DFT results

Compound & Symmetry & Case & Theory & Strain energy [meV/atom] & Average in-plane stress (tensile positive) [GPa] \\
\hline
α-quartz SiO2 & P3221 & +2% biaxial strain in the (0001) plane & PET-OMAD-S (machine-learned potential) & 2.615 & 1.550 \\